Computed values

Compound & Space group & System & Method & Remark & Result \\
\hline
Sc2ZrGa9 & P4/mmm & neutral O interstitial, 24-atom cell, from the pure elements & LDA & doubtful: it includes the strain energy of another functional's geometry & formation energy -2.64 eV \\
InGa3N2Sb2 & Cm, No. 8 & - & MACE-MPA-0 (machine-learned potential) & - & bulk modulus 59 GPa \\